HfO2 (polar orthorhombic, Pca2_1) co-doped with La on 3.12% and Al on 3.12% of cation sites, with charge-compensating vacancies on 1.56% of the O sublattice, zero stress, one Hf30LaAlO63 special quasirandom structure (SQS)
functional: DFT-LDA
remark: not checked against measurements
lattice constant a: 5.182 Å
lattice constant b: 4.966 Å
lattice constant c: 5.014 Å

amorphous WO3 with 4.1 OH/nm² (model of the native oxide on W), MoCl5 adsorbed on a full inhibitor layer of butanethiol (bound by BuSH + OH* → C4H9S* + H2O; 4.1 per nm²), less one molecule per cell,, cell footprint 1.46 nm², gas pressure set to 10 Pa
functional: transition-state theory on HSE06-D3(BJ)//r2SCAN+rVV10
remark: not checked against measurements; one patch of a glass that a learned potential made; with estimated vibrations
log10 of the equilibrium fractional coverage by the intact molecule, ignoring reactions (400 °C): -2.5

clean, stepped (001) surface of silicon (2×1, SB steps, rebonded edge), reaction SiH2(g) → SiH2* (addition to dangling bonds; the Si atom bridges the two sites) at the two atoms of the upper terrace's last dimer (bare Si and bare Si), slab model with a 4.73 nm² lateral cell
functional: r2SCAN+rVV10
remark: not checked against measurements; a structure isn't fully relaxed; the steps were kept buckled, though a level form with spins is lower in some methods
reaction energy (from the separated reactants to the product): -3.71 eV

NaCl-type Ga0.75Sc0.25N with In substituting 4.17% of the cations, zero stress, one Ga34Sc12In2N48 special quasirandom structure (SQS)
functional: DFT (PBEsol)
remark: not checked against measurements
lattice constant a: 4.312 Å

a-InGaZnO4 obtained at a quenching rate of 3 K ps⁻¹, O atom (neighbours Ga at 1.88 Å (which has 4 O), Ga at 1.94 Å (4 O), Zn at 2.18 Å (4 O), In at 2.31 Å (5 O); 2.68 Å from the defect) at an O vacancy (charge +2; the missing O was bonded to 1 In, 2 Ga and 1 Zn; nearest metals In at 2.2 Å, Zn at 2.4 Å, Ga at 2.5 Å, Ga at 2.8 Å and In at 3.1 Å), 1 eV broadening, energies calibrated against the measured ZnO peak
functional: LAK with a full core hole on r2SCAN geometries
remark: such values missed their lab check; a learned potential made the glass
onset of the O K-edge absorption (where the cross-section reaches 0.25 Mb): 532.33 eV
centroid of the O K-edge absorption (over 528 to 548 eV): 538.57 eV
peak energy of the O K-edge absorption (1st of 3 peaks): 534.5 eV
peak energy of the O K-edge absorption (2nd of 3 peaks): 538.4 eV
peak energy of the O K-edge absorption (3rd of 3 peaks): 543.2 eV

Ru(0001) with one hcp-bound O atom per four top-layer Ru atoms (2×2 periodicity), C atom (bonded to 3 H and C; one of 2 alike) of intact adsorbed 3-hexyne, surface coverage 0.99 nm⁻²
functional: RPBE ΔSCF on r2SCAN+rVV10 geometries
remark: not checked against measurements
core-level C 1s binding-energy shift (relative to C bonded to 3 H and C in gaseous hexyne, after adding the adsorbate-free surface's work function): -1.16 eV

free-standing 2H-MoTe2 monolayer with an adsorbed Ru atom
functional: r2SCAN+rVV10
most stable charge with Fermi level in mid gap: 0.00 e

elementary step Al(CH3)Cl* → Al(CH3)* + Cl* on the Al-terminated (110) surface of γ-TiAl
functional: optB88-vdW//rev-vdW-DF2
remark: this method puts whole depositions too far uphill
reaction energy (each species adsorbed separately): 0.14 eV

nickel monosilicide (NiSi) in Pnma, self-supporting film (orientation (010), thickness 1.17 nm), 7 atomic planes, ordered array of 3.5 H adatoms per nm² on the upper surface
functional: PBEsol on rescaled r2SCAN geometries
density of states at the Fermi level (per atom of the conductor): 0.320 states/(eV atom)

gas-phase reaction HfCl4 + Si(NH2)(OSiH3)3 → Hf(NH2)Cl3 + SiCl(OSiH3)3, second reactant: a molecular model of an amino group on oxide; surface modeled: silicon oxynitride
functional: ωB97X-D3(BJ)
Hf-Cl distance (reacting bond in the first reactant): 2.31 Å
Hf-Cl Mayer bond order (reacting bond in the first reactant): 1.17
Hirshfeld charge on the Hf in the first reactant: 0.66 e
Si-N distance (reacting bond in the second reactant): 1.70 Å
Si-N Mayer bond order (reacting bond in the second reactant): 1.31
Hirshfeld charge on the Si at the reaction site in the second reactant: 0.58 e

amorphous HfO2 with 6.7 OH/nm², (cyclopentadienyl)tris(dimethylamido)hafnium adsorbed on a full inhibitor layer of 2,2,6,6-tetramethyl-3,5-heptanedione (enol) (bound by Hthd + OH* → C11H19O2* + H2O; 1.7 per nm²), less one molecule per cell,, 1.19 nm² of surface per supercell
functional: optB88-vdW//r2SCAN+rVV10
remark: not checked against measurements; one patch of a glass that a learned potential made
molecular adsorption energy (negative if bound): -1.44 eV

bare (110) face of tungsten, reaction C6H6N* + H2O → aniline + OH* at a full inhibitor layer of aniline (bound by aniline → C6H6N* + ½ H2; 2.0 per nm²), cell footprint 1.48 nm², gas pressure set to 10 Pa
functional: transition-state theory on rev-vdW-DF2//r2SCAN+rVV10
remark: r2SCAN+rVV10 missed its lab check on layers' densities and losses; a higher saddle may lie on the way; includes a rearrangement of the surface; the saddle covers only part of the step; the top comes before the co-reactant splits
log10 of the net rate per site in s⁻¹, ignoring competing reactions (150 °C): -11.3
log10 of the net rate per site in s⁻¹, ignoring competing reactions (250 °C): -7.6
log10 of the net rate per site in s⁻¹, ignoring competing reactions (350 °C): -5.2
log10 of the net rate per site in s⁻¹, ignoring competing reactions (450 °C): -3.4

gas-phase ion-pair formation e⁻ + GaMe2(hfac) → GaMe(hfac)⁺ + CH3⁻ + e⁻, hfac: hexafluoroacetylacetonato
functional: r2SCAN-D4//ωB97X-D3(BJ)
remark: not checked against measurements
thermochemical threshold energy at 0 K: 9.67 eV

Ca-Si co-doped wurtzite GaN with 12.5% Ca and 12.5% Si on the cation sites, unstressed, one Ga36Ca6Si6N48 SQS, uniform polarity inversion across the flat-layer hexagonal state
functional: r2SCAN+rVV10
remark: not checked against measurements
switching barrier: 414.2 meV per formula unit
energy of the reversed state relative to the start, with the dopants left in place: -4.2 meV per formula unit
spontaneous polarization (half the charge switched along c): 129.9 μC/cm²

hydroxylated m-ZrO2(-111) with 4.5 bridging OH/nm², reaction MoCl5 → MoCl4* + Cl*, cell footprint 1.33 nm², gas pressure set to 10 Pa
functional: transition-state theory on r2SCAN+rVV10
remark: this method missed its lab check on sticking probabilities; an unconfirmed saddle; includes a rearrangement of the surface; other bonds change too; the saddle may be that of another motion; with estimated vibrations
Arrhenius activation energy of the reaction from the adsorbed state (250 °C): 0.41 eV
log10 of the prefactor of the reaction from the adsorbed state in s⁻¹ (250 °C): 12.9
log10 of the rate constant of the reaction from the adsorbed state in s⁻¹ (250 °C): 8.9
log10 of the forward rate per site in s⁻¹, ignoring the reverse reaction (250 °C): 4.1

gaseous SnOF, name: fluorooxotin
functional: binary-encounter-Bethe (BEB) theory on Hartree-Fock orbitals with an ωB97M-V threshold
remark: not checked against measurements
total electron-impact ionization cross section at 12 eV: 0.145 Å²
total electron-impact ionization cross section at 15 eV: 0.577 Å²
total electron-impact ionization cross section at 20 eV: 1.66 Å²
total electron-impact ionization cross section at 30 eV: 3.42 Å²
total electron-impact ionization cross section at 50 eV: 4.98 Å²
total electron-impact ionization cross section at 70 eV: 5.46 Å²